Computed values

NaMgHSe in R-3m / DFT (r2SCAN) / me* in the ab plane: 0.51 m_0 / effective mass of electrons along the crystallographic c axis: 0.65 m_0
KFe(SeO4)2 in C2/m / r2SCAN+U / hole effective mass at 11 degrees from the crystallographic a direction: 4.1 m_0 / hole eff. mass (b direction): 6.0 m_0 / mh at 11° to the (001) plane normal: 18 m_0
Cu2Au13 in P-1 / DFT (r2SCAN) / ⟨q_Bader⟩(Cu): 0.44 e / ⟨q_Bader⟩(Au): -0.07 e
Pd7Ge2Te in I4/mmm / DFT (r2SCAN) / electron occupation of the 4d subshell per palladium atom: 9.3 / barycentre of the filled part of the Pd 4d band referenced to the Fermi energy: -3.17 eV / electron occupation of the 4s subshell per germanium atom: 1.4 / barycentre of the filled part of the Ge 4s band referenced to the Fermi energy: -9.67 eV / electron occupation of the 4p subshell per germanium atom: 2.7 / barycentre of the filled part of the Ge 4p band referenced to the Fermi energy: -4.40 eV